| Formula | Symmetry | Case | Theory | γ<sub>surf</sub> [J/m²] |
|---|---|---|---|---|
| Ba<sub>2</sub>C<sub>3</sub>(110) surface | #58 | - | r2SCAN | 0.49 |
| Li6Cu4Zn4BeSi5S20 | I-4 | (121) surface | r2SCAN | 0.54 |